When Ir2InGa (space group P4/mmm) is calculated with optB86b-vdW, the ΔHf is -0.2 eV/atom.
We ran DFT-PBEsol on NbMoRu (space group No. 129) and found that its ρ0λ within the basal plane is 9.697 10⁻¹⁶ Ω m², its product of resistivity and electron mean free path along the c direction is 13.54 10⁻¹⁶ Ω m², its ν_VRH is 0.336, its longitudinal wave velocity of the polycrystalline aggregate is 5.968 km s⁻¹, its transverse elastic wave velocity in the polycrystal is 2.965 km s⁻¹ and its θD from elastic constants is 396.9 K.
We ran DFT-r2SCAN on KAlSeTe (space group I212121) (+1.2% uniaxial strain along [010]) and found that its lowest zone-center optical phonon frequency (negative if imaginary) is 43.90 1/cm, its average high-frequency dielectric constant is 4.642 and its n∞ (orientational average) is 2.155.
We ran DFT-r2SCAN on Cu4S3O (space group No. 121) (remark: without LO-TO splitting) and found that its highest-frequency Γ mode without LO–TO splitting is 394 1/cm.
We ran DFT-PBEsol on AuCu2Sn (space group No. 119) and found that its mean atomic volume is 15 Å3/atom.
When SrScAgS3 (space group No. 63) is calculated with DFT-HSE06, the calculated minimum vertical band gap is 2.499 eV, the orientationally averaged effective hole mass (harmonic average) is 0.585 m_e, the shear modulus (VRH average) is 25.62 GPa, the polycrystalline Young's modulus (Hill) is 67.08 GPa, the ν_VRH is 0.309 and the longitudinal wave velocity of the polycrystalline aggregate is 4.623 km s⁻¹.
We ran DFT-HSE06 on VPd2 (space group No. 71) (-2.4% axial strain along [001] at fixed cross-section) and found that its lowest zone-center optical phonon frequency (negative if imaginary) is 143.1 1/cm.
When InSbSeTe2 (space group C2/m) (+3% uniaxial strain along [010], other dimensions held) is calculated with optB88-vdW, the E_strain is 5.533 meV atom⁻¹ and the σ_uniaxial (tensile > 0) is 1.764 GPa.